Computed values

When the C-Al pair (C_i–Al_C) in diamond (C) (charge -2, Cs symmetry) is calculated with RPBE at r2SCAN's lattice (remark: the defect has a further local mode, which wasn't calculated), the carbon–carbon bond distance (shortest in the defect centre) is 1.328 Å.